First-principles data

formula & case & method & remark & result \\
\hline
amorphous In-Ga-Zn oxide (In:Ga:Zn = 4:1:1) & O atom (bonded to 1 In and 2 Zn; 3.34 Å from the defect) at an O vacancy (charge +2; the missing O was bonded to 2 In and 1 Ga; nearest metals In at 2.3 Å, Ga at 2.6 Å, In at 2.8 Å, Zn at 3.0 Å and In at 3.8 Å) & LAK on r²SCAN geometries & such values missed their lab check; a learned potential made the glass & C_Q(¹⁷O) 5.11 MHz \\
amorphous In-Ga-Zn oxide (In:Ga:Zn = 10:1:1) & O atom (bonded to 3 In and 1 Ga at 1.95 to 2.20 Å), defect-free, quenched sample 6 & LAK on r²SCAN geometries & such values missed their lab check; a learned potential made the glass & C_Q(¹⁷O) 3.29 MHz \\
amorphous multicomponent oxide with In, Ga and Zn cations in a mole ratio of 2:3:1 & O atom (bonded to 3 In and 1 Ga at 1.97 to 2.49 Å), defect-free, melt-quenched sample 7 & LAK on r²SCAN geometries & such values missed their lab check; a learned potential made the glass & C_Q(¹⁷O) -2.09 MHz \\
amorphous multicomponent oxide with In, Ga and Zn cations in a mole ratio of 3:1:1 & O atom (bonded to 3 In and 1 Zn at 2.04 to 2.16 Å), defect-free, melt-quenched sample 7 & r²SCAN with semicore states & such values missed their lab check; a learned potential made the glass & C_Q(¹⁷O) 2.75 MHz \\
amorphous In-Ga oxide (In:Ga = 1:5) & O atom (bonded to 1 In and 2 Ga; 2.79 Å from the defect) at an O vacancy (charge +2; the missing O was bonded to 3 Ga; nearest metals Ga at 2.2 Å, Ga at 2.6 Å, Ga at 2.9 Å, Ga at 3.1 Å and Ga at 3.1 Å) & r²SCAN & such values missed their lab check; a learned potential made the glass & C_Q(¹⁷O) 5.78 MHz; EFG asymmetry parameter η 0.62 \\
amorphous multicomponent oxide with In, Ga and Zn cations in a mole ratio of 1:4:1 & O atom (bonded to 1 In and 2 Ga; 3.06 Å from the defect) at an O vacancy holding two H (charge 0; as two H on metals; the missing O was bonded to 2 Ga and 1 Zn; nearest metals Ga at 1.8 Å, Ga at 2.4 Å, Zn at 2.6 Å, Ga at 3.0 Å and Ga at 3.6 Å) & LAK on r²SCAN geometries & such values missed their lab check; a learned potential made the glass; includes a lasting rearrangement of the glass & C_Q(¹⁷O) 4.71 MHz \\
amorphous multicomponent oxide with In, Ga and Zn cations in a mole ratio of 2:1:3 & O atom (bonded to 2 In and 2 Zn; 2.61 Å from the defect) at interstitial H (charge -1; as a hydroxyl; nearest metals Ga at 2.3 Å, Zn at 2.6 Å, Ga at 2.6 Å, In at 2.8 Å and In at 2.8 Å) & HSE06 on r²SCAN geometries & such values missed their lab check; a learned potential made the glass; metals trap two of the electrons, and in HSE06 such forms are almost never as stable as charge +1; includes a lasting rearrangement of the glass & C_Q(¹⁷O) -0.80 MHz \\
amorphous multicomponent oxide with In, Ga and Zn cations in a mole ratio of 1:3:6 & O atom (bonded to 1 Ga and 3 Zn; to 1 Ga and 2 Zn without the defect; 2.59 Å from the defect) at an O vacancy (charge 0; the missing O was bonded to 1 Ga and 3 Zn; nearest metals Ga at 1.4 Å, Zn at 1.7 Å, Zn at 1.8 Å, Zn at 2.5 Å and Zn at 3.5 Å) & r²SCAN & such values missed their lab check; a learned potential made the glass & C_Q(¹⁷O) 4.54 MHz; EFG asymmetry parameter η 0.54 \\
amorphous multicomponent oxide with In, Ga and Zn cations in a mole ratio of 3:2:1 & O atom (bonded to 3 In and 1 Ga; 2.86 Å from the defect) at an O vacancy holding one H (charge +1; as H on metal; the missing O was bonded to 3 In and 1 Ga; nearest metals In at 2.1 Å, In at 2.3 Å, In at 2.3 Å, Ga at 2.4 Å and Ga at 3.7 Å) & r²SCAN & such values missed their lab check; a learned potential made the glass & C_Q(¹⁷O) -1.65 MHz; EFG asymmetry parameter η 0.68 \\
non-crystalline Ga-Zn oxide of metal composition Ga:Zn = 1:2 & O atom (neighbours Zn at 1.95 Å (which has 3 O), Zn at 1.99 Å (4 O), Ga at 2.06 Å (5 O), Zn at 2.11 Å (5 O); 2.63 Å from the defect) at an O vacancy (charge +2; the missing O was bonded to 4 Zn; nearest metals Zn at 2.2 Å, Zn at 2.6 Å, Zn at 2.8 Å, Ga at 3.1 Å and Zn at 3.3 Å) & LAK on r²SCAN geometries & such values missed their lab check; a learned potential made the glass; includes a lasting rearrangement of the glass; the sign means little, as η is near 1 & C_Q(¹⁷O) 2.36 MHz; EFG asymmetry parameter η 0.88 \\
amorphous multicomponent oxide with In, Ga and Zn cations in a mole ratio of 5:1:3 & O atom (bonded to 1 In, 1 Ga and 2 Zn; 2.79 Å from the defect) at interstitial H (charge -1; as a hydroxyl; nearest metals Zn at 2.3 Å, In at 2.6 Å, Ga at 2.8 Å, In at 2.9 Å and Zn at 3.0 Å) & LAK on r²SCAN geometries & such values missed their lab check; a learned potential made the glass; it may ionize in a larger cell; metals trap two of the electrons, and in HSE06 such forms are almost never as stable as charge +1 & C_Q(¹⁷O) -2.53 MHz \\
amorphous form of Ga$_{2}$O$_{3}$ & O atom (bonded to 3 Ga; 2.96 Å from the defect) at an O vacancy holding one H (charge -1; as H on metal; the missing O was bonded to 3 Ga; nearest metals Ga at 1.5 Å, Ga at 1.7 Å, Ga at 2.0 Å, Ga at 3.1 Å and Ga at 3.3 Å) & HSE06 on r²SCAN geometries & such values missed their lab check; a learned potential made the glass; metals trap two of the electrons & C_Q(¹⁷O) 4.08 MHz \\